Simulation summary

DD-RSH-CAM predicts that Ru replacing Si in ordered Ge0.25Si0.75 [P-4m2] (ordered alloy, Wyckoff position 1c coordinated by 4 Si atoms at 2.36 Å on average) has a distance between Ru and its nearest neighbor Si in the 0 charge state of 2.29 Å and a Ru off-site displacement, q = 0 of 0.05 Å.